Compound & Symmetry & System & Functional & Remark & Result \\
\hline
Rh(111) (ε = −1%, T = 135 °C, p = 100 Pa) & - & - & our DFT code (PBE) & counted from water less hydrogen & energy of adsorbed O 0.69 eV \\
HfMo (B2) at Mo richness 0.7 & - & - & VASP (PBEsol) & - & share of {100} facets 99.0 %; mean work function 3.51 eV; mean surface stress 0.662 N/m \\
CuI:Li ([Li] = 10^17.9 cm⁻³, growth temperature 280 °C, anion share 0.8) & - & - & VASP (PBEsol with hybrid band edges) & - & log10 of the holes per cm³ 19.00; acceptor level 0.150 eV; log10 of the compensating charge per cm³ 17.39 \\
Th$_3$Ga$_4$ & No. 71 & - & DFT (PBE) & - & volume 24.5 Å³/atom \\
Hf$_2$Pd$_5$Au & No. 123 & - & DFT (r2SCAN) & - & energy of formation -0.71 eV/atom \\
SnO:Na ([Na] = 10^17.5 cm⁻³, growth temperature 400 °C, anion share 1) & - & - & VASP (PBEsol with hybrid band edges) & in holes, at the solubility limit & log10 of the doping limit per cm³ 18.15 \\
Zr Σ7(21-30) grain boundary with two Ni atoms & - & - & our DFT code (PBE) & - & boundary energy -0.703 J/m²; segregation energy -1.71 eV per solute; boundary expansion 0.487 Å \\
MoPt & No. 51 & (100) facet & r2SCAN+rVV10 & - & work function 5.21 eV \\